Calculated properties

## ordered Li$_2$Ge$_{0.5}$Si$_{0.5}$Se$_3$ in No. 8, same cell size and shape as Li$_4$GeSiS$_6$
PBE results
computed band gap: 1.46 eV

## Cd2InSbO2 in I4/mmm, at 2.5 GPa
PBEsol results
computed band gap: 0.00 eV

## AgAl$_5$Se$_8$ in No. 216
HSE06@PBE results
computed band gap: 1.35 eV

## ordered Ga$_{0.75}$Al$_{0.25}$N in No. 156, uniaxial [0001] strain of -2.25%, laterally clamped
GW (G0W0 from PBE) results
computed band gap: 3.53 eV
experiment: Ga0.75Al0.25N (alloy, amorphous): optical gap 4.1 eV (film, from transmission cutoff near 300 nm, UV-visible transmission)

## HfZr$_2$CN$_2$ in No. 5, uniaxial [010] strain of +1.2%
PBE results
computed band gap: 0.00 eV

## PbZnSSe in P3m1, -1.5% uniaxial strain along [1-100]
vdW-DF2 results
computed band gap: 0.28 eV

## K$_5$LiSe$_3$ in No. 189, P = 2 GPa
PBE results
computed band gap: 1.48 eV

## CaMgCl$_4$ in No. 12, uniaxial [010] strain of +2%, laterally clamped
PBE+D3(BJ) results
computed band gap: 4.99 eV